Simulation summary

At the DFT (PBEsol) level, FeCoPtNi in Pmmm (+2% uniaxial strain along [010]) shows a longest Co bond length in the first coordination shell of 2.596 Å and an average transverse strain of -0.731 %.